Calculated properties

Y₆IrO₁₂ (R3̄, #148); r²SCAN; bulk modulus 155 GPa
Cs3OBr (P63/mmc); r2SCAN + SOC; bandgap (r2SCAN, SOC included) 2.29 eV
Y₂Bi₂O (C2/m, #12); r2SCAN+rVV10; imaginary dielectric function ε2 (interband only) at 0.5 eV 16; imaginary dielectric function ε2 (interband only) at 0.75 eV 9.3; imaginary dielectric function ε2 (interband only) at 1 eV 7.6; imaginary dielectric function ε2 (interband only) at 1.25 eV 8.6; imaginary dielectric function ε2 (interband only) at 1.5 eV 15; imaginary dielectric function ε2 (interband only) at 2 eV 13
K₂MgFeCl₆ (C2/m, #12); r2SCAN+U; electron effective mass m* 6.80 mₑ
magnesium bromide (P3̄m1, #164); r2SCAN+rVV10; shear modulus μ 12.4 GPa; E 31.2 GPa; Poisson's ratio (μ) 0.26; density ρ 3.85 g/cm³; B 18.6 GPa; universal anisotropy index A^U 3.0 [observed: density = 3720 kg/m³ (298 K)]
Rb₂UTe₃O₁₂ (R3̄m, #166); r²SCAN; PDOS(EF) of uranium 6d orbitals per eV per atom of U 0.041; PDOS(EF) of uranium 5f orbitals per eV per atom of U 0.32; PDOS(EF) of tellurium 5s orbitals per eV per atom of Te 0.15; PDOS(EF) of tellurium 5p orbitals per eV per atom of Te 0.016; PDOS(EF) of oxygen 2p orbitals per eV per atom of O 0.045
NbMo₂Te₆ (C2/m, #12); r2SCAN+rVV10; bandgap calculated with spin–orbit coupling (SOC) 0.00 eV
MgPd₇Sb₂ (I4/mmm, #139); r²SCAN; bulk modulus 136 GPa
C₁₄H₉O₁₀S₂Yb (P1̄, #2); r2SCAN+rVV10; average volume per atom 10.4 A^3/atom
FeUI₆ (C2/m, #12); r2SCAN+U+rVV10; absolute local spin moment on Fe including SOC 3.64 μ_B; absolute local spin moment on U including SOC 1.96 μ_B
C₁₁H₁₅N₃O₃ (P1̄, #2); r2SCAN + SOC; hole-band spin splitting 0.00 meV; valence-band spin-splitting constant 0.00 eV Å; energy separation of the spin-split conduction bands 0.00 meV; k-linear conduction-band spin-splitting coefficient 0.00 eV Å
LaRhIrSnP (P4/nmm, #129); r²SCAN; CIE 1976 lightness 72; CIE a* 3; b* value 0.00; colour coordinate C* (CIELAB) 3
C9H9Cl2NO (P-1); r2SCAN+rVV10; formation energy relative to the convex hull 299 meV atom⁻¹; E_coh 4.72 eV atom⁻¹; density ρ 1.53 g/cm³
Cr₅Ir₆Si (Immm, #71); r²SCAN; zz component of the Si electric-field-gradient tensor in its principal axis system 0.91 ×10²¹ V/m²; asymmetry parameter η of the Si EFG tensor 0.52
NbW₂Mo (Immm, #71); r²SCAN; plasma energy 6.87 eV; √⟨v_F²⟩ 8.58 ×10⁵ m/s; ρλ 9.59 ×10⁻¹⁶ Ω m²; ħω_p,min 6.51 eV; maximum plasma energy ħω_p 7.05 eV; resistivity–mean free path product along the best axis 9.12 ×10⁻¹⁶ Ω m²
NbZnAl (Amm2, #38); r²SCAN; Zn–Zn nearest-neighbor distance 2.41 Å; nearest-neighbour Zn–Al distance 2.44 Å; nearest-neighbour Nb–Al distance 2.92 Å
SrPdSnSb (Cmcm, #63); r2SCAN+rVV10; formation energy per atom -0.79 eV atom⁻¹
NbPdPt (Pmmm, #47); r²SCAN; n(Nb 4d) per atom summed over filled states 4.1; occupied Nb 4d band center relative to the Fermi level -2.74 eV; n(Pd 4d) per atom summed over filled states 9.2; occupied Pd 4d band center relative to the Fermi level -3.44 eV; n(Pt 5d) per atom summed over filled states 8.9; occupied Pt 5d band center relative to the Fermi level -3.71 eV
La₆RuIr (R3̄, #148); r²SCAN; formation energy per atom -0.35 eV atom⁻¹
TlGeBr₂Cl (Cm, #8); r2SCAN+rVV10; mean atoms-in-molecules (AIM) charge on Tl 0.76 e; mean atoms-in-molecules (AIM) charge on Ge 1.04 e; mean atoms-in-molecules (AIM) charge on Br -0.58 e; mean atoms-in-molecules (AIM) charge on Cl -0.65 e
ZrNi₄P₂ (P4₂/mnm, #136); r²SCAN; worst-axis ρ0λ 12.7 ×10⁻¹⁶ Ω m²
BaMnO(BO₃) (Pnma, #62); r2SCAN+U; magnetization 0.52 T
NaCa₃RhO₆ (R3̄c, #167); r2SCAN shifted to the HSE06 gap; ordinary index no at 589 nm (E ⊥ c) 2.10; refractive index for 589 nm light polarised parallel to the c-axis 1.73
Ba₃InSb₂O₉ (P3̄m1, #164); r²SCAN; single-crystal elastic constant C11 257 GPa; single-crystal elastic constant C12 88.0 GPa; single-crystal elastic constant C13 88.0 GPa; single-crystal elastic constant C33 255 GPa; single-crystal elastic constant C44 85.6 GPa; single-crystal elastic constant C14 -0.9 GPa